First-principles data

## metal-ferroelectric-metal stack of (001)-oriented Pca2_1 ZrO2 and Si-terminated WSi2(001) at zero bias, 8 cation planes thick, tetragonal WSi2 strained to fit the film, abrupt single-domain model, polarization counted from cubic fluorite, polarized from bottom to top, with one O moved from the film's outermost layer into the electrode at the top interface, one per 53 Å², neutral cell, planes counted from the interface that the polarization points away from
r2SCAN+rVV10 results
remark: not checked against measurements
layer-resolved density of states at E_F for cation layer 7: 0.0044 per eV per cation
layer-resolved density of states at E_F for cation layer 8: 0.057 per eV per cation

## wurtzite ZnO, Li_Zn-Mg_Zn complex, charge 0, spin 1/2, about Cs symmetry, nucleus: Zn with 4 O at 1.93 to 2.02 Å, 2.02 Å from the atom with the most spin
PBEsol on HSE06 geometries results
remark: another electronic state than HSE06's
zinc-67 nuclear quadrupole coupling constant (NQCC): 7.86 MHz
integrated spin magnetization in the atom's Voronoi volume: 0.015 electrons